Calculated properties

mercury zinc telluride (HgZn2Te3) (space group I-4m2), (1 0 0) face, 8.8 Å thin film; r2SCAN; surface energy: 0.25 J/m2
vanadium tungsten tantalum carbide (VWTaC3) (space group P3m1), (11-20) face, 7.6 Å thin film; r2SCAN; surface energy: 2.95 J/m2
magnesium copper aluminum germanide (Mg3CuAl3Ge2) (space group P-62m), (10-10) face, 11.6 Å thin film; AM05 (remark: doubtful: it includes the strain energy of another functional's geometry); surface energy: 0.92 J/m2
intermetallic TiPd8 (space group I4/mmm), (0 0 1) face, 5.8 Å thin film; MS-PBEl (remark: doubtful: it includes the strain energy of another functional's geometry); surface energy: 1.84 J/m2
scandium zirconium nitride (Sc2ZrN3) (space group P-3m1), (10-10) face, 5.5 Å thin film; PBEsol; surface energy: 2.93 J/m2
K2TlBr3 (space group Immm), (010) surface, 9.8 Å film; SevenNet-0 (machine-learned potential); surface energy: 0.08 J/m2
ordered W0.75Mo0.25 (space group P4/nmm), (1 0 0) face, 7.9 Å thin film; PBEsol; surface energy: 4.22 J/m2
sodium indium bromide (Na4InBr5) (space group I4/m), (1 0 0) face, 9.6 Å thin film; PBEsol; surface energy: 0.16 J/m2
In2AlSb3 (space group Pmmn), (100) surface, 10.0 Å film; HISS (remark: doubtful: it includes the strain energy of another functional's geometry); surface energy: 0.35 J/m2
Y3CuO (space group Cmcm), (100) surface, 7.1 Å film; r2SCAN; surface energy: 1.20 J/m2
YAuSi (space group P63mc), (11-20) surface, 10.6 Å film; optB88-vdW; surface energy: 1.61 J/m2
intermetallic BaMgAu2Zn2 (space group P-3m1), (10-10) face, 7.8 Å thin film; HSE06 (remark: doubtful: it includes the strain energy of another functional's geometry); surface energy: 0.74 J/m2